Ir$_{2}$SSb$_{2}$Se (space group P2$_{1}$, #4) by DFT-PBEsol => mixing energy relative to IrSbSe and IrSbS in the P213 structure 11.79 meV per atom